Calculated properties

## trisilylamine adsorbed on hydroxylated bixbyite In2O3(111), with 3.4 bridging OH per nm², coverage 0.56 per nm², reacted: split into Si3NH8 (on O) and H (on O), 1 Si-H bond opened
RPBE-D3//r2SCAN+rVV10 results
remark: not checked against measurements; electrons probably enter the slab's conduction band, so it's sensitive to the cell and method; other products may be lower
reactive adsorption energy from the gas (negative if exothermic): -2.15 eV

## O2* → 2 O* on MeCp-precovered Rh(211) (1.7 MeCp nm⁻²), periodic surface cell of 1.78 square nanometres
harmonic transition-state theory on rev-vdW-DF2 results
remark: this method missed its lab check on clean surfaces' barriers; the layer has a lower arrangement that the search missed; counts from the reactant's rearranged layer; the top may be too high, as its layer is in a higher form than the reactant's; any barrier to entering the layer is left out
base-10 logarithm of the reaction probability per incident gas molecule at 300 °C, if not blocked by the layer: 0.0

## α-cristobalite SiO2(101), θ(F) = 4.9 nm⁻², ligand transfer F* + ZrCl4 → Cl* + ZrFCl3, which hands Cl to a top Si atom (originally bonded to 3 O and 1 F), in-plane supercell area: 1.63 nm2
transition-state theory on r2SCAN+rVV10 results
remark: this method missed its lab check on barriers; a higher saddle may lie on the way
log10 of the rate per empty site in s⁻¹ for gas-phase reactant at 1 Torr crossing the barrier at 150 °C: -6.6
log10 of the rate per empty site in s⁻¹ for gas-phase reactant at 1 Torr crossing the barrier at 250 °C: -5.3
log10 of the rate per empty site in s⁻¹ for gas-phase reactant at 1 Torr crossing the barrier at 350 °C: -4.4
log10 of the rate constant (s⁻¹) from the adsorbed state at 150 °C: 0.1
log10 of the rate constant (s⁻¹) from the adsorbed state at 250 °C: 2.3
log10 of the rate constant (s⁻¹) from the adsorbed state at 350 °C: 3.8

## atomic F on the Si-terminated TaSi2(10-12) surface, the most weakly bound atom of an adsorbed layer of 4.9 F atoms/nm² (5 per cell), with the others left on the surface, most stable site
rev-vdW-DF2 results
Δz of F from the topmost clean-surface atoms (positive outward): 1.71 angstrom
minimum F–Si interatomic distance: 1.64 angstrom
nearest-neighbor F–F distance between this atom and the rest of the layer: 3.89 angstrom
net Bader charge of F: -0.84 e

## solid Zr2(C7H17N2O)2(OEt)6 (C7H17N2O has SMILES CN(C)CC([O-])CN(C)C), molecular crystal, space group P-1, 2 formula units per primitive cell, hypothetical packing copied from the Ti analogue, an ordered model of a disordered crystal
rev-vdW-DF2 results
density: 1.374 g/cm3

## adsorbate-free anatase TiO2(001), etch step *TiCl3 + HCl(g) → *TiCl3-Cl + H (on 1 Cl) (HCl splitting its H-Cl bond; once the site has reacted with 3 HCl), in-plane supercell area: 1.28 nm2
r2SCAN+rVV10 results
remark: not checked against measurements; other bonds change too; the product isn't quite the equation's; the surface is metastable, as it has a lower form
energy of reaction, separated reactants to product: -0.68 eV

## MgAl2O4 spinel (Fd-3m), Ru on Mg's site
HSE results
shortest Ru–O bond length, q = +3: 1.81 angstrom
displacement of Ru from the lattice site in charge state +3: 0.01 angstrom
shortest Ru–O bond length, q = +2: 1.87 angstrom
displacement of Ru from the lattice site in charge state +2: 0.01 angstrom
shortest Ru–O bond length, q = +1: 2.00 angstrom
displacement of Ru from the lattice site in charge state +1: 0.00 angstrom

## B-Nb2O5 (C2/c), Ir on Nb's site, with the pure elements as reservoirs
r2SCAN with HSE06 band edges results
remark: not checked against measurements
defect formation energy at mid-gap: 8.19 eV
ground-state defect charge for EF − EV = Eg/2: 0.00 e

## Ru-Ti compound RuTi (Pm-3m), vacancy-assisted indium migration, Ti sublattice, paired with V_Ti, rich limits at the elemental references or the onset of spontaneous vacancy formation, other compounds not considered
RPBE on r2SCAN geometries results
remark: the same calculation in r2SCAN missed its lab check; an upper bound; diffusion in real samples may be far faster
diffusion activation energy at the equilibrium vacancy concentration under Ru-rich conditions: 4.39 eV
diffusion activation energy at the equilibrium vacancy concentration under Ti-rich conditions: 5.87 eV

## amorphous In-Ga-Zn oxide (In:Ga:Zn = 5:1:6), In atom (bonded to 6 O; 3.31 Å from the defect) at an O vacancy with one H 2.6 Å away (charge -1; as H on metal; the missing O was bonded to 2 In and 2 Zn; the metals nearest to the vacant site are In at 1.6 Å, In at 1.9 Å, Zn at 2.6 Å, Zn at 2.7 Å and Zn at 2.9 Å)
r²SCAN results
remark: not checked against measurements; a learned potential made the glass; it may ionize in a larger cell; metals trap two of the electrons, and in HSE06 such forms are almost never as stable as charge +1; without the cell's charged background, about 0.2 eV higher per unit of positive charge; with the core hole its sign may differ
In 1s BE shift (initial state only) vs. mean In BE of the defect-free film: -0.14 eV
initial-state indium 1s core-electron binding energy minus that of the same atom without the defect: 0.07 eV

## hydroxylated m-ZrO2(-111), 4.5 bridging OH groups per nm², ordered monolayer of the aminosilane C22H49NSi (O-H* + R-SiMe2(NMe2) → O-SiMe2R* + HNMe2, R = octadecyl), molecules packed at 2.25 per nm², 1 to a cell
optB88-vdW on rev-vdW-DF2 geometries results
remark: this kind of calculation missed its lab check; such changes were mostly too negative; includes a rearrangement of the surface
surface-dipole contribution to the work function change on coating (vacuum-level step, no band bending): 0.12 eV

## amorphous gallium-zinc oxide (2:1 Ga:Zn), O atom (of a hydroxyl; neighbours Ga at 1.86 Å (which has 4 O), Zn at 1.93 Å (4 O); H at 1.001 Å; 1.0 Å from the defect) at interstitial H (charge +1; as a hydroxyl; nearest metals Zn at 2.3 Å, Ga at 2.4 Å, Zn at 2.6 Å, Zn at 2.8 Å and Ga at 3.1 Å)
r2SCAN with a full core hole results
remark: such values missed their lab check; a learned potential made the glass
chemical shift of the O K absorption edge onset vs. the same atom with the defect absent: 1.52 eV
O K-edge XANES centroid shift (same atom, with defect minus without): 1.18 eV